| Formula | Method | E<sub>v</sub>(BeO) - E<sub>v</sub>(GeO<sub>2</sub>) [eV] | E<sub>c</sub>(BeO) - E<sub>c</sub>(GeO<sub>2</sub>) [eV] |
|---|---|---|---|
| BeO(10-10) [P6<sub>3</sub>mc] grown on GeO<sub>2</sub>(101) [P4<sub>2</sub>/mnm] | r2SCAN+rVV10 with HSE06 band edges | -0.37 | 5.48 |